Calculated properties

Within r2SCAN ΔSCF on r2SCAN+rVV10 geometries, a C atom (in C4H11O3P; bonded to 2 H, C and P) of reacted BuPO3H2 (bonded to the surface, from which Cl came loose) on Cl-terminated Si(100)-(2×1) (one Cl per dimer atom) (adsorption density 0.42 nm⁻²) (remark: not checked against measurements; other products may be lower) is found to have a core-level C 1s binding-energy shift (relative to C bonded to 2 H, C and P in gaseous BuPO3H2) of 0.28 eV, an initial-state part of the C 1s shift (relative to C bonded to 2 H, C and P in gaseous BuPO3H2) of 1.49 eV and a final-state (screening) part of the C 1s shift (relative to C bonded to 2 H, C and P in gaseous BuPO3H2) of -1.21 eV.

A C atom (in C6H7; bonded to 3 H and C) of reacted Pt(MeCp)Me3 (split into C2H6Pt (on Ni and Si), C6H7 (on Ni and Si) and CH3 (on Si)) on bare NiSi(010), in the setting Pnma, whose b is the shortest axis (coverage 0.89 per nm²) was studied in PBEsol ΔSCF on r2SCAN+rVV10 geometries (remark: not checked against measurements; the thin slab distorts; the surface is metastable, as it has a lower form; other products may be lower), where its core-level C 1s binding-energy shift (relative to C bonded to 3 H and C in gaseous Pt(MeCp)Me3, after adding the adsorbate-free surface's work function) equals -1.17 eV.